G0W0@ωB97X-D3(BJ)//ωB97X-D3(BJ) predicts that gaseous CoCp(CO)(thf) (name: carbonyl(cyclopentadienyl)(tetrahydrofuran)cobalt) (remark: not checked against measurements; a ground state's spin is unsure) has a binding energy of occupied level 37 counted down from the HOMO, degenerate levels counted once of 26.2 eV, a binding energy of occupied level 38 counted down from the HOMO, degenerate levels counted once of 32.5 eV and a binding energy of occupied level 39 counted down from the HOMO, degenerate levels counted once of 33.9 eV.